Simulation summary

## metathesis reaction TiF4 + Al(C2H5)3 → Ti(C2H5)F3 + Al(C2H5)2F in the gas phase
ωB97M-V//ωB97X-D3(BJ) results
remark: not checked against measurements
reaction enthalpy at 298 K: -25.2 kJ/mol
Gibbs energy of reaction at 100 °C and 1 bar: -37.6 kJ/mol
Gibbs energy of reaction at 200 °C and 1 bar: -41.0 kJ/mol
Gibbs energy of reaction at 300 °C and 1 bar: -44.5 kJ/mol
Gibbs energy of reaction at 400 °C and 1 bar: -47.9 kJ/mol

## gaseous Nb2Cl6O2 in the saturated vapor over solid NbOCl3, polymeric chains, space group P-421m, 4 formula units in the primitive cell
rev-vdW-DF2 results
remark: this method missed its lab check on differences between like compounds; melting and decomposition are ignored; the crystal's vibrations may need more k-points; this functional's sublimation energies depend on the pseudopotentials
mole fraction (at the temperature where the vapor pressure is 1 Torr): 1.8e-05

## α-cristobalite SiO2(101) with 4.9 single silanols per nm², Ta atom (in C2H5Cl3Ta; bonded to C and 3 Cl, and to 2 O of the surface) of the adsorbed product of the step O-TaCl4* + BEt3 → O-TaEtCl3* + BEt2Cl (earlier: TaCl5 binds at O-H and loses Cl as HCl), coverage 0.61 per nm²
r2SCAN+rVV10 results
remark: the product may have lower forms
bond length Ta-C: 2.12 Å
shortest bond length Ta-Cl: 2.34 Å
longest bond length Ta-Cl: 2.36 Å
shortest bond length Ta-O (to the surface): 1.88 Å
longest bond length Ta-O (to the surface): 2.58 Å
height above the adsorbate-free surface's top heavy atom: 1.4 Å

## gaseous Ni(N2), name: (dinitrogen)nickel
ωB97X-D3(BJ) results
harmonic wavenumber (mode 1 of 4 in ascending order): 297 cm-1
harmonic wavenumber (mode 2 of 4 in ascending order): 299 cm-1
harmonic wavenumber (mode 3 of 4 in ascending order): 525 cm-1
harmonic wavenumber (mode 4 of 4 in ascending order): 2354 cm-1

## wurtzite gallium nitride (space group No. 186), arsenic-for-nitrogen substitution neighboring an interstitial hydrogen atom (As_N–H_i), ground-state structure at each charge state q
HSE06 results
remark: not checked against measurements
transition level above valence band (+1/-1): 2.68 eV
pressure coefficient of the transition level's height above the valence band (+1/-1): -4 meV/GPa
pressure coefficient of the transition level's depth below the conduction band (+1/-1): 42 meV/GPa

## one CH4 molecule on free-standing graphene with a single-ring six-atom vacancy cluster edged by 6 C-H groups (one H per rim carbon)
r2SCAN+rVV10 results
zero-point correction to the energy relative to the free gas (at the transition state for passing through): 0.171 eV

## SiCl3F* → SiCl3* + F* on the Mo/Si-terminated (110) surface of tetragonal MoSi2
harmonic transition-state theory on rev-vdW-DF2 results
remark: this method missed its lab check on barriers; only an estimate, as no saddle converged
log10 of the forward rate constant in s⁻¹ (200 °C): 2.5
log10 of the forward rate constant in s⁻¹ (300 °C): 4.3
log10 of the forward rate constant in s⁻¹ (400 °C): 5.6
log10 of the backward rate constant in s⁻¹ (300 °C, per site at unit coverages): 7.2
log10 of the reaction probability per collision from the gas (300 °C): 0.0

## amorphous InGaZnO4 of low density (4.75 g/cm³), O atom (neighbours Zn at 1.86 Å (which has 3 O), Zn at 1.95 Å (4 O), In at 2.05 Å (5 O); 2.68 Å from the defect) at interstitial H (charge 0; as H on metal; nearest metals Zn at 1.6 Å, In at 2.1 Å, Zn at 3.2 Å, In at 3.5 Å and Ga at 3.6 Å)
r²SCAN results
remark: a learned potential made the glass; the structure isn't a minimum in HSE06; this form is never the stable one in HSE06
isotropic ¹⁷O hyperfine coupling: -23.2 MHz
principal ¹⁷O hyperfine value (smallest in size): 1.0 MHz
principal ¹⁷O hyperfine value (middle in size): 1.7 MHz
principal ¹⁷O hyperfine value (largest in size): -72.2 MHz

## the gas-phase dissociation AlH(OH) → Al(OH) + H
PBE0-D3(BJ)//ωB97X-D3(BJ) results
remark: not checked against measurements
bond dissociation energy at 0 K: 1.51 eV

## the reaction CCHCH(O)CH2CC* + O* → CCCH2CH(O)CC* + OH* on W(110)
harmonic transition-state theory on optB88-vdW//rev-vdW-DF2 results
remark: the same calculation in rev-vdW-DF2 missed its lab check on barriers
log10 of the forward rate constant in s⁻¹ (200 °C, per site at unit coverages): -6.8
log10 of the forward rate constant in s⁻¹ (300 °C, per site at unit coverages): -3.2
log10 of the forward rate constant in s⁻¹ (400 °C, per site at unit coverages): -0.7
log10 of the backward rate constant in s⁻¹ (300 °C, per site at unit coverages): 6.7

## (111) ISF in fcc Ir0.833Ru0.167 solid solution with random site occupancy, without solute segregation
r²SCAN results
remark: rough
expansion normal to the fault: -0.02 Å

## reaction AsHF2(g) → AsHF(g) + F(g)
r2SCAN-D4//ωB97X-D3(BJ) results
remark: not checked against measurements
bond dissociation energy at 0 K: 4.59 eV